Simulation summary

Compound & Space group & Case & Theory & Remark & Result \\
\hline
Bi interstitial in a-WSi$_{2}$ & - & relaxed from the largest voids, mean over sites & DFT (r2SCAN) & a learned potential made the glass & Bader charge of Bi at rest 0.19 e; Bi Bader volume at the local minimum 21.8 Å³; Bi magnetic moment at the energy minimum 0 μB; minimum interatomic distance to Bi at its resting site 2.69 Å \\
Ir (iridium) & No. 225 & substitutional Bi impurity & DFT (r2SCAN) & - & Bader charge on Bi 0.95 e; magnetic moment on the Bi atom 0 μB; relaxation volume 8.2 Å³; minimum Bi-Ir distance 2.78 Å \\
Bi interstitial in a-Ti$_{35}$Al$_{15}$N$_{50}$ & - & relaxed from the largest voids, mean over sites & DFT (r2SCAN) & a learned potential made the glass & Bader charge of Bi at rest -0.83 e; Bi Bader volume at the local minimum 32.5 Å³; Bi magnetic moment at the energy minimum 0 μB; minimum interatomic distance to Bi at its resting site 2.59 Å \\